C<sub>18</sub>H<sub>16</sub>O<sub>3</sub> [P2<sub>1</sub>]
functional: r2SCAN+rVV10
NN H–O separation: 1.05 Å
NN C–H separation: 1.08 Å
NN C–O separation: 1.27 Å
NN C–C separation: 1.35 Å

Sr<sub>3</sub>CaBi<sub>2</sub>O<sub>9</sub> [P-1]
functional: DFT (r2SCAN)
elastic constant C<sub>11</sub>: 183 GPa
elastic constant C<sub>12</sub>: 59.4 GPa
elastic constant C<sub>13</sub>: 84.7 GPa
elastic constant C<sub>22</sub>: 190 GPa
elastic constant C<sub>23</sub>: 68.5 GPa
elastic constant C<sub>33</sub>: 211 GPa

MnTiO<sub>4</sub> [I-4m2]
functional: r2SCAN+U shifted to the HSE06 gap
theoretical energy difference ΔE (absorption onset minus band gap): 0.21 eV
direct absorption edge (α = 10 μm⁻¹): 2.17 eV
direct absorption coefficient at 589 nm: 9.9 per μm
limiting efficiency of a 0.5-micrometre-thick solar cell based on the direct absorption spectrum: 22.5 %

Ba<sub>7</sub>Nb<sub>3</sub>O<sub>15</sub> [P1]
functional: DFT (r2SCAN)
volume: 17 A^3/atom

SrCoIrB<sub>2</sub> [I-4m2]
functional: DFT (r2SCAN)
G: 69.6 GPa
modulus of elasticity: 172 GPa
Poisson ratio (ν): 0.23
density ρ: 7.94 g/cc
bulk modulus of elasticity: 99.4 GPa
universal anisotropic index: 1.4

C<sub>4</sub>H<sub>14</sub>GaN [Pnma]
functional: r2SCAN+rVV10
number of electrons in occupied 4p states per Ga atom: 1.8
barycentre of the filled part of the Ga 4p band referenced to the valence band edge E<sub>v</sub>: -0.46 eV
number of electrons in occupied 2p states per C atom: 3.2
barycentre of the filled part of the C 2p band referenced to the valence band edge E<sub>v</sub>: -3.56 eV

γ-Zr(H<sub>2</sub>PO<sub>4</sub>)(PO<sub>4</sub>)·2H<sub>2</sub>O
functional: r2SCAN+rVV10
elastic constant C<sub>11</sub>: 89.3 GPa
elastic constant C<sub>12</sub>: 8.1 GPa
elastic constant C<sub>13</sub>: 12.2 GPa
elastic constant C<sub>22</sub>: 147 GPa
elastic constant C<sub>23</sub>: 7.3 GPa
elastic constant C<sub>33</sub>: 30.9 GPa

LaMoO4 [I41/a]
functional: r2SCAN+U
effective density of states at the valence band edge at room temperature: 3.5e+20 cm⁻³
energy offset ΔE to the next same-spin valence band: 0.01 eV
depth of the opposite-spin valence-band top below the VBM: 2.55 eV

Ba<sub>2</sub>SnTeS<sub>5</sub> [Cmc2<sub>1</sub>]
functional: r2SCAN+rVV10
number of electrons in occupied 5p states per Ba atom: 6.0
occupied Ba 5p band centre relative to E<sub>F</sub>: -13.16 eV
number of electrons in occupied 5s states per Sn atom: 1.4
occupied Sn 5s band centre relative to E<sub>F</sub>: -7.87 eV
number of electrons in occupied 5p states per Sn atom: 2.0
number of electrons in occupied 5s states per Te atom: 1.9

Ra<sub>2</sub>PoO<sub>4</sub> [I4/mmm]
functional: DFT (r2SCAN)
electron band mass: 0.16 mₑ

ordered LaSb<sub>0.5</sub>As<sub>0.5</sub> [R-3m]
functional: r2SCAN+rVV10
G: 38.1 GPa
modulus of elasticity: 95.2 GPa
Poisson ratio (ν): 0.25
density ρ: 6.15 g/cc
bulk modulus of elasticity: 63.8 GPa
universal anisotropic index: 1.1

Lu2CTe [P63/mmc]
functional: DFT (r2SCAN)
Lu-5d N(E<sub>F</sub>) per eV per Lu atom: 0.15
Lu-4f N(E<sub>F</sub>) per eV per Lu atom: 0.001
C-2p N(E<sub>F</sub>) per eV per C atom: 0.038
Te-5s N(E<sub>F</sub>) per eV per Te atom: 0.001
Te-5p N(E<sub>F</sub>) per eV per Te atom: 0.12